Simulation summary

DFT-r2SCAN run on ditungsten trinitride (W2N3) in Cm, monoclinic, neutral V_N (site 2 of 4), in the tungsten-rich limit, using a cell of 30 atoms finished: formation energy = 1.8 eV
r²SCAN+rVV10 run on MnFe2CoNi8 in P4/mmm, tetragonal, neutral V_Fe, pure-element reservoirs, 48-atom supercell (remark: doubtful: it includes the strain energy of another functional's geometry) finished: formation energy = 2.5 eV
DFT-r2SCAN run on RbSn2Cl5 in Fmmm, Sb substituting for Sn, 1 in 8 (remark: doubtful: two programs disagree under PBEsol) finished: calculated widest gap near the Fermi level = 1.573 eV, calculated gap between filled and empty levels = 1.175 eV
DD-RSH-CAM run on Mg2TaN3 in C2/m, monoclinic, Mo_Ta, substituted fraction x = 1/6 (remark: doubtful) finished: calculated widest gap near the Fermi level = 1.366 eV
DFT-HSE06 run on Ba3Sr3BiSb2Cl3 in Cm, monoclinic finished: formation energy = -1.7 eV per atom
BEEF-vdW run on Ti2MoGa2 in P4/mbm, (100) surface, 13.5 Å film finished: work function = 4.4 eV
DFT-HSE06 run on rubidium calcium trichloride (RbCaCl3) in R3c, rhombohedral finished: volume = 31 Å³ per atom
DFT-HSE06 run on Ga3AlP3Sb in Pmm2, orthorhombic, neutral Ga_Sb, 32-atom simulation cell finished: calculated widest gap near the Fermi level = 0.506 eV, calculated gap between filled and empty levels = 0.000 eV, largest spin moment on one atom = 0.000 μB
PET-MAD-S 1.6 (machine-learned potential) run on Zr8In4AlGa3 in I4/mmm finished: transverse speed of sound in a polycrystal = 2.498 km/s, elastic Debye temperature = 303.9 K
DFT-HSE06 run on (100)-oriented Nb3N surface in Pnma, orthorhombic, slab thickness = 13.7 Å finished: calculated band gap = 0.0 eV
DFT-PBEsol run on (010)-oriented RaMg2S3 surface in Immm, orthorhombic, slab thickness = 13.0 Å finished: calculated smallest direct gap = 1.942 eV
rVV10 run on Bi2O2BrI in P4mm, tetragonal finished: lowest optical phonon at the zone centre (negative if imaginary) = 50.12 cm⁻¹
r²SCAN+SOC run on HfTiAs in I4/mmm finished: density of states within about 0.4 eV of the Fermi level = 0.512 states/eV per atom
DFT-PBEsol run on (100)-oriented GdNi4As2 surface in P42/mnm, tetragonal, slab thickness = 14.4 Å finished: density of states within about 0.2 eV of the Fermi level = 0.930 states/eV per atom, spin polarisation near the Fermi level = -1.91 %, largest spin moment on one atom = 6.955 μB
r²SCAN+SOC run on MgIrAgIn in F-43m, cubic finished: density of states within about 0.2 eV of the Fermi level = 0.382 states/eV per atom, mean Fermi velocity = 7.874 10⁵ m/s
PET-OMat-S+D3(BJ) (machine-learned potential) run on MgCdZn3Te5 in R3m, (11-20) surface, 6.6 Å film finished: surface energy = 0.4 J/m²